{"formula": "CrCoAs", "sg": "P-62m", "case": "no spin", "xc": "r²SCAN", "crystallographic density D_x [g/cm³]": 8.56, "cohesive energy E_c [eV atom⁻¹]": 3.60, "electronic density of states at the Fermi level N(E_F) [per eV per atom]": 0.93}
{"formula": "Rb2AgAs", "sg": "Cmcm", "xc": "r2SCAN+rVV10", "crystallographic density D_x [g/cm³]": 4.58, "cohesive energy E_c [eV atom⁻¹]": 2.44}
{"formula": "Cs2Cu2ZrTe4", "sg": "P42/mcm", "case": "no spin", "xc": "GGA-PBE", "crystallographic density D_x [g/cm³]": 5.26, "cohesive energy E_c [eV atom⁻¹]": 3.47}
{"formula": "La2MgNiO6", "sg": "R-3", "xc": "r²SCAN", "crystallographic density D_x [g/cm³]": 6.66, "cohesive energy E_c [eV atom⁻¹]": 5.95}
{"formula": "K3VO4", "sg": "P-1", "xc": "r²SCAN", "crystallographic density D_x [g/cm³]": 2.71, "ΔE vs. competing phases [meV per atom]": -145, "cohesive energy E_c [eV atom⁻¹]": 4.69}
{"formula": "LaLuO3", "sg": "Pnma", "xc": "r²SCAN", "crystallographic density D_x [g/cm³]": 8.21, "ΔE vs. competing phases [meV per atom]": -12, "cohesive energy E_c [eV atom⁻¹]": 7.14}
{"formula": "FeWCl6", "sg": "R3", "xc": "r2SCAN+U+rVV10", "crystallographic density D_x [g/cm³]": 4.27}
{"formula": "CaLa2TiO6", "sg": "P21/c", "xc": "r²SCAN", "crystallographic density D_x [g/cm³]": 5.65, "ΔE vs. competing phases [meV per atom]": 6, "cohesive energy E_c [eV atom⁻¹]": 6.75}
{"formula": "Ba9Sr11O20", "sg": "R-3m", "xc": "r²SCAN", "crystallographic density D_x [g/cm³]": 5.52, "ΔE vs. competing phases [meV per atom]": 23, "cohesive energy E_c [eV atom⁻¹]": 5.23}
{"formula": "ZrSnN2", "sg": "R3m", "xc": "r²SCAN", "crystallographic density D_x [g/cm³]": 5.98}
{"formula": "Ti6Sn5", "sg": "P63/mmc", "xc": "r²SCAN", "crystallographic density D_x [g/cm³]": 6.90, "ΔE vs. competing phases [meV per atom]": -13, "cohesive energy E_c [eV atom⁻¹]": 4.43, "electronic density of states at the Fermi level N(E_F) [per eV per atom]": 0.65}
{"formula": "Li2CuAs", "sg": "P63/mmc", "xc": "r²SCAN", "crystallographic density D_x [g/cm³]": 4.28, "ΔE vs. competing phases [meV per atom]": -23, "cohesive energy E_c [eV atom⁻¹]": 3.07, "electronic density of states at the Fermi level N(E_F) [per eV per atom]": 0.08}
{"formula": "Pd2SbTe", "sg": "P-6m2", "xc": "r²SCAN", "crystallographic density D_x [g/cm³]": 9.03, "ΔE vs. competing phases [meV per atom]": 7, "cohesive energy E_c [eV atom⁻¹]": 3.65, "electronic density of states at the Fermi level N(E_F) [per eV per atom]": 0.49}
{"formula": "MgGa2Se4", "sg": "I-4", "xc": "r2SCAN+rVV10", "crystallographic density D_x [g/cm³]": 4.54, "ΔE vs. competing phases [meV per atom]": -8, "cohesive energy E_c [eV atom⁻¹]": 3.59}
{"formula": "Cs2CaSn4", "sg": "Cmcm", "case": "no spin", "xc": "r²SCAN", "crystallographic density D_x [g/cm³]": 3.92, "cohesive energy E_c [eV atom⁻¹]": 2.74}
{"formula": "TmPtAl", "sg": "P-62m", "xc": "GGA-PBE", "crystallographic density D_x [g/cm³]": 11.20, "ΔE vs. competing phases [meV per atom]": 24, "electronic density of states at the Fermi level N(E_F) [per eV per atom]": 0.66}